Calculated properties

BaSrCaAg3O6 [Cm] by HSE06 -> near-Fermi-level density of states (DOS, window half-width ≈ 0.4 eV) 0.125 states/eV per atom, VRH shear modulus G 31.76 GPa, Young's modulus E in the Hill approximation 85.26 GPa, maximum phonon frequency at Γ (simulation cell) 545.2 cm^-1, νH 0.342, polycrystalline longitudinal elastic wave velocity vl 4.602 km/s
hexagonal ZnV4C2S [P-6m2], neutral Zn-on-C antisite, supercell of 32 atoms by BEEF-vdW -> near-Fermi-level density of states (DOS, window half-width ≈ 0.4 eV) 0.679 states/eV per atom
orthorhombic Au14MnGe [Amm2], neutral Au vacancy (site 7 of 7), supercell of 32 atoms by HSE06 -> near-Fermi-level density of states (DOS, window half-width ≈ 0.4 eV) 0.292 states/eV per atom, spin polarization ratio near the Fermi energy -3.62 %, net spin magnetization integrated over the cell 8.983 μB, maximum site-projected spin moment 4.556 μB
cubic AlHfSr2O6 [Fm-3m] by PBEsol -> near-Fermi-level density of states (DOS, window half-width ≈ 0.4 eV) 0.519 states/eV per atom
orthorhombic GaFeGe [Fddd] by PBEsol -> near-Fermi-level density of states (DOS, window half-width ≈ 0.4 eV) 0.500 states/eV per atom, spin polarization ratio near the Fermi energy -21.94 %, maximum site-projected spin moment 1.196 μB
tetragonal Ir9Hf2Sc [P4/mmm], neutral Hf vacancy, supercell of 24 atoms by r²SCAN -> near-Fermi-level density of states (DOS, window half-width ≈ 0.4 eV) 0.835 states/eV per atom
Fe2Co2Ni5Au3 [Cm] by r²SCAN -> near-Fermi-level density of states (DOS, window half-width ≈ 0.4 eV) 0.725 states/eV per atom, spin polarization ratio near the Fermi energy -61.42 %, maximum site-projected spin moment 3.224 μB, ΔE_mix vs. Amm2 FeCoNi4 and Amm2 FeCoAu4 53.00 meV per atom
tetragonal InNi2Mg [P4/mmm], neutral Mg-on-Ni antisite, supercell of 32 atoms by PBEsol -> near-Fermi-level density of states (DOS, window half-width ≈ 0.4 eV) 0.514 states/eV per atom